MoIrZn (P4mm) / MS1 / formation energy: -0.20 eV per atom
cesium hexafluorobromate (R$\bar{3}$m), (11$\bar{2}$0) biaxial strain, ε = +1.5% / PBEsol / calculated smallest direct gap: 3.991 eV
Au$_{3}$SnSb$_{2}$ (I4/mmm) / SG4 / density of states within about 0.2 eV of the Fermi level: 0.425 states/eV per atom
FeCoNi$_{2}$ (P4/mmm) / r²SCAN / lattice constant a: 3.482 Å / lattice constant c: 3.582 Å / density: 8.878 g/cm³ / mean distance to the nearest neighbour: 2.462 Å / shortest distance from Fe to its first shell of neighbours: 2.462 Å / longest distance from Fe to its first shell of neighbours: 2.498 Å
MnTe (P63mc), on the lattice of CdTe / LDA / largest spin moment on one atom: 4.865 μB [measured: unstrained MnTe (NiAs type, P63/mmc): ordered moment 5 μB (for Mn)]
CsTiO6Cl (P312), +1.2% biaxial strain in the (0001) plane / r²SCAN / volume: 15.7 Å³ per atom
CdAl$_{4}$As$_{4}$S (R3m), (10$\bar{1}$0) biaxial strain, ε = -1% / r²SCAN / lowest optical phonon at the zone centre (negative if imaginary): 40.21 cm⁻¹ / mean electronic relative permittivity: 7.633 / long-wavelength refractive index (mean over directions): 2.763
n = 2 Ruddlesden–Popper Ba$_{3}$Hf$_{2}$S$_{7}$ / PET-OMat-S (machine-learned potential) / bulk modulus: 62 GPa
ZrGeSb (P4/nmm) / r²SCAN / lattice constant a: 3.822 Å / lattice constant c: 8.704 Å / density: 7.459 g/cm³ / mean distance to the nearest neighbour: 2.853 Å / mean distance from Zr to its 9 nearest neighbours: 2.952 Å
cubic Laves phase SrPd$_{2}$ (Fd$\bar{3}$m) / MS-PBEl / formation energy: -0.59 eV per atom
CaAg$_{2}$Se$_{2}$ (P$\bar{3}$m1) / HSE06 / calculated band gap: 1.48 eV
Ga$_{6}$P$_{3}$AsSb$_{2}$ (P3m1) / PET-OMAD-S (machine-learned potential) / elastic constant C44: 31.54 GPa / Poisson's ratio (Hill average): 0.270 / Vickers hardness (empirical estimate): 5.245 GPa / longitudinal speed of sound in a polycrystal: 4.711 km/s / transverse speed of sound in a polycrystal: 2.646 km/s / elastic Debye temperature: 307.6 K